* adsorbate-free TiN(100), ordered monolayer of the amine C10H6F17N (R-NH2 → RNH2*, R = 1H,1H,2H,2H-perfluorodecyl), 1-molecule cell, 2.8 molecules/nm²: optB88-vdW on rev-vdW-DF2 geometries (remark: not checked against measurements) reaction energy per molecule (from the uncoated surface and the gas, negative if favourable) -2.04 eV
* bare rutile GeO2(110), ordered monolayer of the thiol C6H6S (R-SH → RS* + H*, R = phenyl, H* on a surface anion), 2.8 molecules per nm², 1 per cell: r2SCAN+rVV10 on rev-vdW-DF2 geometries (remark: not checked against measurements; sensitive to the slab's thickness) reaction energy per molecule (from the uncoated surface and the gas, negative if favourable) -1.93 eV
* unpassivated (10-10) face of wurtzite ZnO, ordered monolayer of the carboxylic acid C13H26O2 (R-COOH → RCOO* + H*, R = dodecyl, H* on a surface anion), 3-molecule cell, 4.47 molecules/nm²: r2SCAN+rVV10 on rev-vdW-DF2 geometries (remark: not checked against measurements) reaction energy per molecule (from the uncoated surface and the gas, negative if favourable) -3.06 eV
* clean nickel (111) surface, ordered monolayer of the thiol C12H26S (R-SH → RS* + ½ H2, R = dodecyl), 1-molecule cell, 4.81 molecules/nm²: r2SCAN+rVV10 on rev-vdW-DF2 geometries (remark: not checked against measurements) reaction energy per molecule (from the uncoated surface and the gas, negative if favourable) -2.72 eV, work function of the uncoated surface 5.00 eV
* bare NiAl(110), ordered monolayer of the phosphonic acid C11H25O4P (R-PO(OH)2 → RPO3H* + ½ H2, R = 11-hydroxyundecyl), 4.33 molecules per nm², 1 per cell: r2SCAN+rVV10 on rev-vdW-DF2 geometries (remark: not checked against measurements) reaction energy per molecule (from the uncoated surface and the gas, negative if favourable) -3.34 eV, work function of the uncoated surface 4.90 eV
* bare Pt(111), ordered monolayer of the carboxylic acid C12H25NO2 (R-COOH → RCOO* + ½ H2, R = 11-aminoundecyl), 5 molecules per nm², 1 per cell: r2SCAN+rVV10 on rev-vdW-DF2 geometries (remark: not checked against measurements) reaction energy per molecule (from the uncoated surface and the gas, negative if favourable) -1.36 eV, work function of the uncoated surface 5.84 eV
* clean gold (111) surface, ordered monolayer of the phosphonic acid C10H6F17O3P (R-PO(OH)2 → RPO3* + H2, R = 1H,1H,2H,2H-perfluorodecyl), 1-molecule cell, 2.29 molecules/nm²: BEEF-vdW on rev-vdW-DF2 geometries (remark: not checked against measurements; without the herringbone reconstruction) reaction energy per molecule (from the uncoated surface and the gas, negative if favourable) 0.85 eV, work function of the uncoated surface 5.38 eV
* clean iridium (111) surface, ordered monolayer of the carboxylic acid C12H24O3 (R-COOH → RCOO* + ½ H2, R = 11-hydroxyundecyl), 2-molecule cell, 4.49 molecules/nm²: rev-vdW-DF2 (remark: not checked against measurements; a thicker slab probably binds a little more strongly) reaction energy per molecule (from the uncoated surface and the gas, negative if favourable) -1.69 eV, reaction energy per area (from the uncoated surface and the gas, negative if favourable) -7.6 eV/nm²
* clean rutile TiO2(110), ordered monolayer of the thiol C11H24OS (R-SH → RS* + H*, R = 11-hydroxyundecyl, H* on a surface anion), 2-molecule cell, 3.49 molecules/nm²: BEEF-vdW on rev-vdW-DF2 geometries (remark: not checked against measurements; sensitive to the slab's thickness; protons moved, so the layer isn't quite the equation's product) reaction energy per molecule (from the uncoated surface and the gas, negative if favourable) -1.03 eV
* adsorbate-free TiC(100), ordered monolayer of the thiol C8H18S (R-SH → RS* + ½ H2, R = octyl), 2-molecule cell, 4.29 molecules/nm²: r2SCAN+rVV10 on rev-vdW-DF2 geometries (remark: not checked against measurements) reaction energy per molecule (from the uncoated surface and the gas, negative if favourable) -1.32 eV, work function of the uncoated surface 4.55 eV
* clean rhodium (111) surface, ordered monolayer of the phosphonic acid C18H39O3P (R-PO(OH)2 → RPO3H* + ½ H2, R = octadecyl), 2-molecule cell, 4.6 molecules/nm²: BEEF-vdW on rev-vdW-DF2 geometries (remark: not checked against measurements) reaction energy per molecule (from the uncoated surface and the gas, negative if favourable) -2.22 eV, work function of the uncoated surface 5.36 eV
* clean rutile SnO2(110), ordered monolayer of the thiol C11H24OS (R-SH → RS* + H*, R = 11-hydroxyundecyl, H* on a surface anion), 1-molecule cell, 2.33 molecules/nm²: rev-vdW-DF2 (remark: not checked against measurements; sensitive to the slab's thickness) reaction energy per molecule (from the uncoated surface and the gas, negative if favourable) -2.83 eV, reaction energy per area (from the uncoated surface and the gas, negative if favourable) -6.6 eV/nm²
* clean tantalum (110) surface, ordered monolayer of the thiol C6HF5S (R-SH → RS* + ½ H2, R = pentafluorophenyl), 2-molecule cell, 3.26 molecules/nm²: r2SCAN+rVV10 on rev-vdW-DF2 geometries (remark: not checked against measurements; a ring has leant over, and binds through its carbons) reaction energy per molecule (from the uncoated surface and the gas, negative if favourable) -3.86 eV
* adsorbate-free hexagonal-phase La2O3(0001), ordered monolayer of the amine C6H7N (R-NH2 → RNH2*, R = phenyl), 2-molecule cell, 4.99 molecules/nm²: optB88-vdW on rev-vdW-DF2 geometries (remark: not checked against measurements) reaction energy per molecule (from the uncoated surface and the gas, negative if favourable) -1.01 eV
* bare Ag(111), ordered monolayer of the carboxylic acid C12H24O3 (R-COOH → RCOO* + ½ H2, R = 11-hydroxyundecyl), 5.56 molecules per nm², 2 per cell: BEEF-vdW on rev-vdW-DF2 geometries (remark: not checked against measurements) reaction energy per molecule (from the uncoated surface and the gas, negative if favourable) -0.63 eV, work function of the uncoated surface 4.65 eV
* clean copper (110) surface, ordered monolayer of the carboxylic acid C5H10O2 (R-COOH → RCOO* + ½ H2, R = butyl), 2-molecule cell, 4.46 molecules/nm²: rev-vdW-DF2 (remark: not checked against measurements; a thicker slab binds a little more weakly) reaction energy per molecule (from the uncoated surface and the gas, negative if favourable) -1.43 eV, reaction energy per area (from the uncoated surface and the gas, negative if favourable) -6.4 eV/nm²
* clean rhenium (0001) surface, ordered monolayer of the thiol C10H5F17S (R-SH → RS* + ½ H2, R = 1H,1H,2H,2H-perfluorodecyl), 1-molecule cell, 3.05 molecules/nm²: rev-vdW-DF2 (remark: not checked against measurements) reaction energy per molecule (from the uncoated surface and the gas, negative if favourable) -2.72 eV, reaction energy per area (from the uncoated surface and the gas, negative if favourable) -8.3 eV/nm², work function of the uncoated surface 5.26 eV
* bare (-111)-oriented monoclinic HfO2 surface, ordered monolayer of the phosphonic acid C7H9O3P (R-PO(OH)2 → RPO3H* + H*, R = benzyl, H* on a surface anion), 1-molecule cell, 2.29 molecules/nm²: rev-vdW-DF2 (remark: not checked against measurements; protons moved, so the layer isn't quite the equation's product) reaction energy per molecule (from the uncoated surface and the gas, negative if favourable) -4.04 eV, reaction energy per area (from the uncoated surface and the gas, negative if favourable) -9.3 eV/nm²
* clean aluminum (111) surface, ordered monolayer of the alcohol C4H10O (R-OH → RO* + ½ H2, R = butyl), 2-molecule cell, 4.15 molecules/nm²: BEEF-vdW on rev-vdW-DF2 geometries (remark: not checked against measurements; a thicker slab binds a little more weakly) reaction energy per molecule (from the uncoated surface and the gas, negative if favourable) -1.18 eV
* bare θ-TaN(0001), ending in Ta, ordered monolayer of the thiol C6H6S (R-SH → RS* + ½ H2, R = phenyl), 1-molecule cell, 3.36 molecules/nm²: rev-vdW-DF2 (remark: not checked against measurements; the uncoated surface has a lower, rebuilt form; a ring has leant over, and binds through its carbons) reaction energy per molecule (from the uncoated surface and the gas, negative if favourable) -4.00 eV, reaction energy per area (from the uncoated surface and the gas, negative if favourable) -13.5 eV/nm²
* bare Mo(110), ordered monolayer of the sulfonic acid C10H5F17O3S (R-SO3H → RSO3* + ½ H2, R = 1H,1H,2H,2H-perfluorodecyl), 2.38 molecules per nm², 1 per cell: rev-vdW-DF2 (remark: not checked against measurements) reaction energy per molecule (from the uncoated surface and the gas, negative if favourable) -3.06 eV, reaction energy per area (from the uncoated surface and the gas, negative if favourable) -7.3 eV/nm², work function of the uncoated surface 4.83 eV
* bare (001)-oriented monoclinic WO3 surface, ordered monolayer of the carboxylic acid C7H5F9O2 (R-COOH → RCOO* + H*, R = 1H,1H,2H,2H-perfluorohexyl, H* on a surface anion), 1-molecule cell, 1.84 molecules/nm²: rev-vdW-DF2 (remark: not checked against measurements; protons moved, so the layer isn't quite the equation's product) reaction energy per molecule (from the uncoated surface and the gas, negative if favourable) -1.67 eV, reaction energy per area (from the uncoated surface and the gas, negative if favourable) -3.1 eV/nm²
* bare CoSi2(111), ending in a Si-Co-Si trilayer, ordered monolayer of the amine C4H11N (R-NH2 → RNH2*, R = butyl), 2-molecule cell, 4.1 molecules/nm²: optB88-vdW on rev-vdW-DF2 geometries (remark: not checked against measurements; not every molecule is bonded to the surface) reaction energy per molecule (from the uncoated surface and the gas, negative if favourable) -1.12 eV
* bare Co(0001), ordered monolayer of the thiol C11H25NS (R-SH → RS* + ½ H2, R = 11-aminoundecyl), 5.44 molecules per nm², 2 per cell: optB88-vdW on rev-vdW-DF2 geometries (remark: not checked against measurements) reaction energy per molecule (from the uncoated surface and the gas, negative if favourable) -3.00 eV